Within r2SCAN+rVV10, initially adsorbate-free monoclinic ZrO2(001) (restructured, HBr uptake of 5.6 molecules nm⁻²) (1.07 nm² cell) (remark: a rebuilt layer, which a real surface needn't reach; from a provisional projection) is found to have an ICOHP(Br-Zr), mean for added Br bonded to 1 Zr of -3.07 eV and an average covalent bond order ICOBI between Br and Zr for newly added Br bonded to 1 Zr of 0.58.